First-principles data

NbNi2Te2Se (P21/m), sheet, 2 layers / rVV10 / density of states within about 0.2 eV of the Fermi level: 0.523 states/eV per atom
Ba4SeTe3 (Cmmm), phosphorus dopant on a selenium site (P(Se)), on 1 of 4 sublattice sites / optB86b-vdW (remark: doubtful: the k-mesh, or the interpolation on it, may be too coarse) / theoretical widest gap near the Fermi level: 1.320 eV / theoretical gap between filled and empty levels: 0.000 eV
Ir5CuAl4(110) (P4/mmm), t_film = 8.4 Å / r²SCAN+rVV10 / work function: 5.19 eV
CoNi2Sb (P4/mmm), neutral carbon interstitial defect (C(i)), pure-element reservoirs, 32-atom supercell / DFT-LDA (remark: doubtful: it includes the strain energy of another functional's geometry) / formation energy: -0.06 eV
ScCoP (P31m), neutral phosphorus vacancy (V(P)) (next to 6 Co and 3 Sc), pure-element reservoirs, 27-atom supercell / r²SCAN / formation energy: 2.71 eV
CaMgP2Se6 (R3), 2D sheet, 1 ML / rVV10 / hole mass (harmonic mean over directions): 0.785 m_e
MgRhSb(110) (F-43m), t_film = 10.9 Å / HSE / density of states within about 0.2 eV of the Fermi level: 0.556 states/eV per atom
W2TiMoSi4 (Pmm2), zirconium dopant on a tungsten site (Zr(W)) (site 3 of 4), on 1 of 8 sublattice sites / GGA-PBEsol / density of states within about 0.4 eV of the Fermi level: 0.511 states/eV per atom
KHgC3N3S3 (P21/m) / r²SCANh / theoretical widest gap near the Fermi level: 2.994 eV / theoretical gap between filled and empty levels: 2.994 eV
Co3In7 (Im-3m), neutral In vacancy (7-fold site), 40-atom cell, In-rich / PET-OMat-S (machine-learned potential) / formation energy: 0.80 eV
MnFe8Pd3 (Pmmm) / GGA-PBEsol / lattice constant a: 3.986 Å / lattice constant b: 4.010 Å / lattice constant c: 9.408 Å / density: 9.066 g/cm³ / mean distance to the nearest neighbour: 2.520 Å / mean distance from Mn to its 14 nearest neighbours: 2.723 Å
B4As3P (P-43m) / GFN1-xTB (tight binding) / volume: 12.8 Å³ per atom